When the (11-20) rhombohedral LaAlH6 surface [R-3m, No. 166] (slab thickness = 9.7 Å) is calculated with GGA-PBEsol, the slab thickness d between the centres of the outermost atoms is 8.757 Å and the min. internuclear distance is 1.705 Å.